Simulation summary

According to r2SCAN, a Ga atom (bonded to 4 O; 3.16 Å from the defect) at interstitial H (charge +1; as a hydroxyl; nearest metals In at 2.6 Å, Zn at 2.7 Å, In at 2.7 Å, Ga at 2.7 Å and In at 2.8 Å) in amorphous In-Ga-Zn oxide (In:Ga:Zn = 3:1:1) (remark: not checked against measurements; a learned potential made the glass; without the cell's charged background, about 0.2 eV higher per unit of positive charge; with the core hole its sign may differ) has an initial-state Ga 1s binding-energy shift (relative to its element's mean in the defect-free film) of 0.35 eV and an initial-state Ga 1s binding-energy shift (relative to the same atom without the defect) of 0.03 eV.
At the r2SCAN level, a Ga atom (with a share of the trapped electrons; neighbours O at 1.92, 1.97 and 1.98 Å; nearest metal Ga at 2.60 Å; 2.16 Å from the defect) at an O vacancy holding one H (charge -1; as H on metal; the missing O was bonded to 1 In, 1 Ga and 1 Zn; nearest metals Zn at 2.0 Å, In at 2.1 Å, Ga at 2.2 Å, Ga at 2.6 Å and Ga at 2.9 Å) in amorphous InGaZnO4 (a-InGaZnO4) (remark: not checked against measurements; a learned potential made the glass; it may ionize in a larger cell; metals trap two of the electrons, and in HSE06 such forms are almost never as stable as charge +1; without the cell's charged background, about 0.2 eV higher per unit of positive charge; with the core hole its sign may differ) shows an initial-state Ga 1s binding-energy shift (relative to its element's mean in the defect-free film) of -0.16 eV and an initial-state Ga 1s binding-energy shift (relative to the same atom without the defect) of -0.16 eV.
At the r2SCAN level, a Ga atom (bonded to 4 O; 3.67 Å from the defect) at interstitial H (charge +1; as a hydroxyl; nearest metals Zn at 2.4 Å, Ga at 2.4 Å, In at 2.7 Å, Zn at 3.1 Å and In at 3.1 Å) in amorphous oxide with a metal composition of In:Ga:Zn = 1:3:2 (remark: not checked against measurements; a learned potential made the glass; without the cell's charged background, about 0.2 eV higher per unit of positive charge; with the core hole its sign may differ) shows an initial-state Ga 1s binding-energy shift (relative to its element's mean in the defect-free film) of -0.33 eV and an initial-state Ga 1s binding-energy shift (relative to the same atom without the defect) of 0.06 eV.
According to r2SCAN, a Ga atom (bonded to 4 O; 3.84 Å from the defect) at interstitial H (charge -1; as a hydroxyl; nearest metals In at 2.5 Å, In at 2.7 Å, In at 2.7 Å, In at 2.7 Å and In at 2.8 Å) in amorphous indium-gallium oxide (3:1 In:Ga) (remark: not checked against measurements; a learned potential made the glass; it may ionize in a larger cell; metals trap two of the electrons, and in HSE06 such forms are almost never as stable as charge +1; without the cell's charged background, about 0.2 eV higher per unit of positive charge; with the core hole its sign may differ) has an initial-state Ga 1s binding-energy shift (relative to its element's mean in the defect-free film) of 0.00 eV and an initial-state Ga 1s binding-energy shift (relative to the same atom without the defect) of -0.03 eV.
At the r2SCAN level, a Ga atom (bonded to 4 O; 3.67 Å from the defect) at an O vacancy holding one H (charge -1; as H on metal; the missing O was bonded to 1 In, 1 Ga and 1 Zn; nearest metals In at 2.2 Å, In at 2.6 Å, Ga at 3.3 Å, Zn at 3.6 Å and Ga at 3.8 Å) in amorphous oxide with a metal composition of In:Ga:Zn = 2:1:1 (remark: not checked against measurements; a learned potential made the glass; it may ionize in a larger cell; metals trap two of the electrons, and in HSE06 such forms are almost never as stable as charge +1; includes a lasting rearrangement of the glass; without the cell's charged background, about 0.2 eV higher per unit of positive charge; with the core hole its sign may differ) shows an initial-state Ga 1s binding-energy shift (relative to its element's mean in the defect-free film) of -0.13 eV and an initial-state Ga 1s binding-energy shift (relative to the same atom without the defect) of -0.10 eV.
According to r2SCAN, a Ga atom (bonded to 5 O; 3.87 Å from the defect) at an O vacancy holding one H (charge +1; as H on metal; the missing O was bonded to 2 Ga and 1 Zn; nearest metals Ga at 1.9 Å, Ga at 2.0 Å, Ga at 3.2 Å, Ga at 3.3 Å and Zn at 3.5 Å) in amorphous Ga-Zn oxide (Ga:Zn = 5:1) (remark: not checked against measurements; a learned potential made the glass; without the cell's charged background, about 0.2 eV higher per unit of positive charge; with the core hole its sign may differ) has an initial-state Ga 1s binding-energy shift (relative to its element's mean in the defect-free film) of -0.18 eV and an initial-state Ga 1s binding-energy shift (relative to the same atom without the defect) of 0.15 eV.
At the r2SCAN level, a Ga atom (bonded to 4 O; 3.04 Å from the defect) at interstitial H (charge -1; as H on metal; nearest metals Ga at 1.8 Å, In at 2.0 Å, Ga at 2.8 Å, Ga at 3.0 Å and Ga at 3.2 Å) in amorphous oxide with a metal composition of In:Ga:Zn = 2:3:1 (remark: not checked against measurements; a learned potential made the glass; usually not the lowest form at this charge; without the cell's charged background, about 0.2 eV higher per unit of positive charge; with the core hole its sign may differ) shows an initial-state Ga 1s binding-energy shift (relative to its element's mean in the defect-free film) of -0.20 eV and an initial-state Ga 1s binding-energy shift (relative to the same atom without the defect) of -0.10 eV.
At the r2SCAN level, a Ga atom (bonded to 4 O; 3.00 Å from the defect) at an O vacancy holding one H (charge -1; as H on metal; the missing O was bonded to 3 Ga; nearest metals Ga at 1.6 Å, In at 1.8 Å, Ga at 2.1 Å, Ga at 3.1 Å and Ga at 3.4 Å) in amorphous indium-gallium oxide (1:5 In:Ga) (remark: not checked against measurements; a learned potential made the glass; metals trap two of the electrons, and in HSE06 such forms are almost never as stable as charge +1; without the cell's charged background, about 0.2 eV higher per unit of positive charge; with the core hole its sign may differ) shows an initial-state Ga 1s binding-energy shift (relative to its element's mean in the defect-free film) of -0.34 eV and an initial-state Ga 1s binding-energy shift (relative to the same atom without the defect) of -0.47 eV.